DFT-r2SCAN gives the (110) surface plane of AlCoVTi [F4̄3m] (8.4 Å thick film) (remark: doubtful) a net magnetic moment of 0.75 μB per atom.
DFT-r2SCAN predicts that the (112̄0) surface plane of CoSb₂O₆ (cobalt(II) antimonate) [P3̄1m] (10.4 Å thick film) (remark: not the ground state) has a net magnetic moment of 0.33 μB per atom.
DFT-HSE06 predicts that Co₃Ru₂ [C2/m] has a net magnetic moment of 1.69 μB per atom.
DFT-r2SCAN predicts that the (001) surface plane of Ni₈Ir₂Fe [C2/m] (10.9 Å thick film) has a net magnetic moment of 1.02 μB per atom.
DFT-PBEsol gives a (001) thin film of Ir₂Cr (~8 Å slab cut parallel to {0001} of the hexagonal parent structure, with Pd occupying the outermost Ir sites) a net magnetic moment of 0.32 μB per atom.
r²SCAN+rVV10 gives the (001) surface of Fe4Pd4Ni [I4/mmm] (3.6 Å film) a net magnetic moment of 1.73 μB per atom.
SOGGA gives the (0001) surface plane of Co₉Nb₂Ta [R3̄m] (12.3 Å thick film) a net magnetic moment of 0.48 μB per atom.
DFT-HSE06 gives the (100) surface plane of Ni₅CoRh₄ [C2/m] (12.8 Å thick film) (remark: doubtful: the run may have ended in a false, metastable or unconverged electronic or spin state) a net magnetic moment of 1.19 μB per atom.